Simulation summary

Calculations on a neutral carbon-on-nitrogen antisite (site 2 of 3) in TaMo₃CN₃ (space group No. 156) (32-atom supercell, referenced to the pure elements) with r2SCAN yield a defect formation energy of 0.75 eV.

With r2SCAN+rVV10+SOC, we obtain for a neutral hydrogen interstitial in La₅GeSe₄ (space group No. 87) (30-atom supercell, referenced to the pure elements) a defect formation energy of -0.05 eV.

With HSE06, we obtain for a neutral selenium-on-phosphorus antisite in a sheet of ZnPSeS₂ (30-atom supercell, referenced to the pure elements) (remark: doubtful: it includes the strain energy of another functional's geometry) a defect formation energy of 2.84 eV.

With r2SCAN, we obtain for a neutral vacancy on the arsenic sublattice (3-fold site) in CsMgInAs₂ (space group No. 12) (30-atom supercell, referenced to the pure elements) (remark: doubtful) a defect formation energy of 1.93 eV.

Calculations on a neutral O interstitial in SrAu4Sb (space group F-43m) (24-atom cell, from the pure elements) with LAK (remark: doubtful: it includes the strain energy of another functional's geometry) yield a defect formation energy of -1.21 eV.

Calculations on neutral interstitial silicon in NaY₃SiS₇ (space group No. 173) (24-atom supercell, referenced to the pure elements) with PBEsol yield a defect formation energy of 3.38 eV.

Calculations on a neutral nitrogen interstitial in VIr₇ (space group No. 225) (in the iridium-rich limit, using a cell of 32 atoms) with LDA (remark: doubtful: it includes the strain energy of another functional's geometry) yield a defect formation energy of 0.66 eV.

Calculations on neutral interstitial strontium in ordered Ba₀.₅Sr₀.₁₂₅Ca₀.₃₇₅ (space group No. 123) (32-atom supercell, referenced to the pure elements) with PET-OMat-S (machine-learned potential) yield a defect formation energy of 1.49 eV.